Simulation summary

gas-phase NH2⁺ formation via e⁻ + Mo(NH2)4 → Mo(NH2)3 + NH2⁺ + 2e⁻ by ωB97M-V//ωB97X-D3(BJ) (remark: not checked against measurements) -> thermochemical threshold E_th(0 K) 14.11 eV
BMe3 adsorbed on α-cristobalite SiO2(101) with 2.4 OSiMe3 and 2.4 OH per nm², molecularly adsorbed at 0.61 per nm² by RPBE-D3//r²SCAN+rVV10 (remark: not checked against measurements; one of several forms of this termination) -> energy of adsorption, negative when adsorption is favorable -0.43 eV
gaseous HfH2Cl, name: chlorodihydridohafnium by ωB97X-D3(BJ) -> zero point energy (ZPE) 0.280 eV
free-standing α-Ga2O3(01-12) thin film (corundum, R-3c, 14 cation layers), Miller indices referred to a 5.0 × 5.0 × 13.4 Å cell, clean surface by r²SCAN+rVV10 (remark: not checked against measurements) -> mean nearest-neighbor cation–anion distance in cation layer 1 from the surface (two-face average) 1.940 Å, mean nearest-neighbor cation–anion distance in cation layer 2 from the surface (two-face average) 1.995 Å, mean nearest-neighbor cation–anion distance in cation layer 3 from the surface (two-face average) 1.977 Å, mean nearest-neighbor cation–anion distance in cation layer 4 from the surface (two-face average) 1.983 Å, mean nearest-neighbor cation–anion distance in cation layer 5 from the surface (two-face average) 1.985 Å, mean nearest-neighbor cation–anion distance in cation layer 6 from the surface (two-face average) 1.984 Å
ZrO2 (polar orthorhombic Pca2₁) doped with Ba on 3.12% of the cation sublattice and charge-balanced by vacancies on 1.56% of O sites, single-domain (001) epitaxial film at -3% in-plane biaxial strain, single Zr31BaO63 SQS, 1 ∥ long axis, 3 ∥ polarization defined relative to the fluorite phase by r²SCAN+rVV10 (remark: functionals disagree widely) -> clamped-ion contribution to the piezoelectric constant e33 0.65 C/m², e33 − e33^(0), with e33^(0) the clamped-ion term -1.34 C/m²
Hf0.5Zr0.5O2 in the tetragonal P42/nmc phase with 12.5% tellurium substitution on the cation sublattice, zero external stress, random alloy modelled by one Hf14Zr14Te4O64 SQS by GGA-PBEsol (remark: not checked against measurements; the tetragonal cell is distorted, and is tetragonal only on average) -> calculated band gap (counting any defect levels) 3.09 eV
TaN in P-6m2, no. 187, free-standing wire, 0.62 nm across and running along [0001],, 8 atoms/cell, cell formula Ta4N4 by PBEsol on rescaled r²SCAN geometries (remark: this method missed its lab check on elements' work functions; partly reconstructed from the ideal cut) -> workfunction ϕ 3.77 eV
amorphous phosphosilicate with a 1:8 phosphorus-to-silicon atom ratio (represented by Si32P4O74), reaction Si-O + HCl → Si-Cl + H-O of one molecule with one Si-O bond, attack on Si bonded to 4 O, cleaving one typical 1.61 Å bond to O that bridges 2 Si at 158° by r²SCAN+rVV10 (remark: the glass is a bond-switching model) -> ZPE correction to the energy of the reactant complex (relative to the isolated molecule and pristine glass) 0.06 eV, zero-point correction to E_TS, with the free gas and the empty glass as reference 0.09 eV, ZPVE contribution to the reaction energy ΔE_r (w.r.t. the gas-phase reactant and guest-free glass) 0.13 eV
N_O at the 180° domain wall on (100) in polar orthorhombic ZrO2 (space group Pca2_1), wall without tetragonal-mode reversal or polar-layer shift, one q = -1 defect per 51 Å² of wall, located at (0.25, 0.75, 0.25) in the non-polar parent cell, 3-fold O site by r²SCAN+rVV10 -> shortest N bond length at the most stable site at the domain wall 2.04 Å, Bader charge of N at its most stable site at the domain wall -1.68 e, minimum N bond length in the lower-energy domain 2.01 Å, Bader atomic charge of N in the domain where it is most stable -1.65 e
β-SiC, oxygen–vacancy defect pair (O_{C}–V_{Si}), 3C polytype, charge 0, spin 1, about C3v symmetry, nucleus: C with 4 Si at 1.88 to 1.91 Å, 2.98 Å from the atom with the most spin, mean of 3 alike by HSE -> A(¹³C) principal value (smallest in magnitude) 4.06 MHz, A(¹³C) principal value (second largest in magnitude) 4.13 MHz, largest-magnitude principal component of the carbon-13 HFC tensor 8.27 MHz, core contribution to A_iso(¹³C) -1.30 MHz
amorphous In-Ga-Zn oxide (In:Ga:Zn = 1:1:2), O atom (bonded to 1 In, 1 Ga and 1 Zn; 3.11 Å from the defect) at an O vacancy (charge 0; the missing O was bonded to 2 In and 2 Zn; nearest metals Zn at 1.7 Å, In at 2.2 Å, In at 2.6 Å, Zn at 3.0 Å and Ga at 3.1 Å) by HSE06 on r²SCAN geometries (remark: such values missed their lab check; a learned potential made the glass) -> ¹⁷O quadrupole coupling C_Q (eQV_zz/h) 4.00 MHz
GaN(10-10) fully covered with Ga–NH2 and N–H groups (one adsorbate per top-layer Ga or N), band of the antisymmetric N-H stretch of weakly hydrogen-bonded NH2 bonded to Ga (6 modes per cell), 1.0 nm² surface cell by GGA-PBEsol -> ⟨d⟩ of the stretching bonds 1.027 Å
an O vacancy in a stack of amorphous HfO2 between Pt(111) electrodes, 2.1 Å from the electrode's outer plane at interface 1, at a site bonded to 2 Hf + 1 Pt, 9.9×10¹³ per cm² by HSE (remark: one site in one model; run without spin) -> Bader electron transfer from the defect to the electrode 0.93
Al0.67Sc0.33N (wurtzite), La content 16.7% of cation sites, (0001) film, +1% biaxial strain, one Al24Sc16La8N48 SQS by GGA-PBEsol (remark: not checked against measurements) -> open-circuit longitudinal sound velocity along the c axis 7.04 km s⁻¹
polar Pca2₁ phase of ZrO2 with 25 cat.% Sn, zero stress, single Zr24Sn8O64 SQS, lowest-energy unconstrained switching path found, 32 f.u. reversed by HSE06 on r²SCAN+rVV10 geometries -> calculated band gap (at the transition state) 5.40 eV
monoclinic ZrO2, carbon–vacancy defect pair (C_{O}–V_{O}), charge +1, spin 1/2, on the O site with 4 Zr at a mean 2.21 Å and the O site with 3 Zr at a mean 2.09 Å, about C1 symmetry, nucleus: Zr with 5 O at 2.05 to 2.18 Å and 1 C at 2.18 Å, 2.18 Å from the atom with the most spin by HSE (remark: this charge is never the stable one) -> e²qQ/h (⁹¹Zr) -41.8 MHz, EFG asymmetry (V_xx − V_yy)/V_zz 0.45, atomic spin population (Voronoi partitioning) 0.026 electrons, s-orbital spin population in the atom's PAW sphere 0.003 electrons, site-projected net spin of p character (PAW sphere) 0.002 electrons, d-projected spin magnetization within the atom's PAW sphere 0.016 electrons
amorphous InGaZnO4 of low density (5.53 g/cm³), O atom (neighbours Ga at 1.91 Å (which has 4 O), Zn at 1.91 Å (4 O), In at 2.05 Å (3 O); 2.42 Å from the defect) at an O vacancy holding one H (charge 0; as H on metal; the missing O was bonded to 3 In and 1 Ga; nearest metals Ga at 1.9 Å, In at 2.3 Å, In at 2.5 Å, In at 2.8 Å and In at 2.9 Å) by r²SCAN (remark: not checked against measurements; a learned potential made the glass; this form is never the stable one in HSE06) -> A_iso(¹⁷O) -30.4 MHz, ¹⁷O hyperfine principal value (smallest in magnitude) -16.3 MHz, ¹⁷O hyperfine tensor eigenvalue of second-largest magnitude -16.8 MHz, principal value of A(¹⁷O) with the largest magnitude -58.1 MHz
CsCl-type AuCd, r2SCAN-relaxed structure by r²SCAN + Boltzmann transport with a constant mean free path (remark: this method missed its lab check; the lattice has imaginary phonons at 295 K in one or more functionals; the mean Hall coefficient's sign depends on the scattering that is assumed) -> ordinary Hall coefficient R_0 in the weak-field limit at 295 K (negative for electron-like carriers) 0.412 ×10⁻¹⁰ m³/C
ZnMe2 adsorbed on Ir(111), with a quarter layer of O in fcc hollows (2×2), coverage 0.98 per nm², reacted: split into ZnCH3 (on Ir) and CH3 (on Ir), 1 Zn-C bond opened by r²SCAN+rVV10 -> QTAIM net charge on the adsorbate's original atoms 0.32 e, ΔWF on adsorption -0.26 eV
atomically smooth, adsorbate-free Si-terminated LuSi(110) with the CrB structure, as-cut spacing of 0.60 Å from the top layer to the (Si) layer below, primitive surface cell by r²SCAN (remark: not checked against measurements) -> fraction of electrons reflected into a different band 0.04
a-SiN:H with 20 at.% H (Si44N62H26 model), reaction Si-H + H2O → Si-OH + H2 of one molecule with one Si-H bond, for one representative 1.48 Å bond, attacked Si with Si–H 1.48 Å and Si–N 1.73, 1.74 and 1.81 Å, leaving H bonded to 1 Si by r²SCAN+rVV10 (remark: this method missed its lab check on reaction energies; the glass is a bond-switching model) -> E_products − E_reactants (free molecule and empty glass as reactants, byproduct removed to the gas phase) -1.08 eV
MgO in Fm-3m, no. 225, Mg primary knock-on atom (PKA), [0.39 -0.47 -1] recoil in a 184-atom cell at 0 K, 6-fold O coordination, launched 32° from the vector to a bonded neighbour, initial line of flight passing 1.1 Å from the O atom 1.8 Å ahead by r²SCAN molecular dynamics (remark: this method missed its lab check in oxides) -> threshold displacement energy for any permanent damage 59.0 eV, TDE for Frenkel pair production (PKA or any other atom) 59.0 eV
CoCl2(10-14), reaction Co* + 2 Cl* + 2 H(Me2amd)(g) → Co vacancy + Co(Me2amd)2(g) + 2 HCl(g) (Me2amd = N,N'-dimethylacetamidinate) at a top Co atom (originally bonded to 5 Cl), 1.49 nm² cell by rev-vdW-DF2//r²SCAN+rVV10 (remark: r2SCAN+rVV10 missed its lab check on which materials etch; another spin state is close in energy; its electronic state is in doubt) -> overall reaction energy, normalised to the number of atoms removed 2.20 eV
wurtzite AlN in P63mc, interstitial H next to interstitial H, charge 0, C3v symmetry, local vibrational mode: the 3rd highest of 3, mainly a rattling of the whole H2 molecule by RPBE at r²SCAN's lattice -> harmonic vibrational wavenumber 956 cm⁻¹
RhAl in Pm-3m, randomly placed interstitial N atoms, 6.1 per 100 lattice sites, atoms at rest, averaged over directions by LDA + Kubo-Greenwood on PBEsol geometries (remark: not checked against measurements; a cell changed shape, which a film might not allow; not fully relaxed) -> ρ_res 174 uOhm cm, residual resistivity per unit defect concentration 28 μΩ cm per % of sites
alpha-As2Se3, molybdenum at the arsenic position, site 4e (3 × Se, mean bond length 2.43 Å) by DD-RSH-CAM (remark: a lower state may be missing) -> free-to-bound emission linewidth at 300 K (electron capture in charge state +1) 0.35 eV
Cu(111) (clean surface), butylsilane adsorbed, surface cell area 0.88 nm² by transition-state theory on optB88-vdW//r²SCAN+rVV10 (remark: not checked against measurements) -> log10(k_des/s⁻¹) for molecular desorption at 150 °C 12.3
Cu-site Ag at the symmetric tilt grain boundary with (101) boundary plane and [010] tilt axis in θ-CuAl2, one segregated atom for every 0.92 nm² of boundary by GGA-PBEsol (remark: not checked against measurements; a lower structure of the clean boundary exists) -> change in Griffith work of interfacial separation per solute atom (Rice-Wang, negative if embrittling), solute at the energetically preferred site on either fracture surface -0.52 eV
XeF2 on a single free h-BN sheet, molecularly adsorbed at 0.74 per nm² by r²SCAN+rVV10 (remark: at best metastable, as a reacted form is lower in r2SCAN+rVV10) -> surface preparation energy (distortion to the adsorption geometry) 0.00 eV, deformation energy of the adsorbate 0.00 eV, interaction energy of the strained adsorbate and surface in the distortion/interaction analysis -0.27 eV, nonlocal dispersion contribution to the adsorption energy -0.17 eV, ΔZPE of adsorption 0.01 eV, highest normal-mode wavenumber of the adsorbate in the harmonic approximation 538 cm⁻¹
a shorted capacitor of polar (Pca21) Hf0.5Zr0.5O2 (001) between Cu(111) electrodes, 8 cation planes thick, ordered alloy, fcc Cu strained to fit the film, abrupt single-domain model, polarization counted from cubic fluorite, planes counted from the interface that the polarization points away from by r²SCAN+rVV10 (remark: not checked against measurements) -> DOS at the Fermi level in cation layer 7 0.0052 per eV per cation, DOS at the Fermi level in cation layer 8 0.097 per eV per cation
HfO2 in Pca21, F on O's site next to a vacancy of O, in its lowest form at each charge by DD-r²SCAN (remark: not checked against measurements) -> min eig(P_ij), elastic dipole tensor, q = -1, E_F − E_VBM = 0 (positive for expansion) -3.6 eV, median eigenvalue of P_ij for q = -1 and E_F = E_v (positive = lattice expansion) 3.0 eV, largest elastic dipole eigenvalue at charge -1, Fermi energy at the valence-band maximum (positive if the lattice expands) 5.8 eV
a-InGaZnO (In:Ga:Zn = 1:2:1), O atom (bonded to 2 In and 1 Ga; 3.06 Å from the defect) at an O vacancy holding one H (charge -1; as H on metal; the missing O was bonded to 1 In and 2 Ga; nearest metals In at 1.6 Å, Ga at 1.7 Å, Ga at 2.0 Å, Zn at 3.4 Å and In at 3.8 Å) by r²SCAN (remark: not checked against measurements; a learned potential made the glass; metals trap two of the electrons, and in HSE06 such forms are almost never as stable as charge +1; without the cell's charged background, about 0.2 eV higher per unit of positive charge; with the core hole its sign may differ) -> initial-state O 1s core-level binding energy shift relative to the O average in the defect-free film -0.19 eV, change in the atom's initial-state O 1s binding energy on introducing the defect -0.06 eV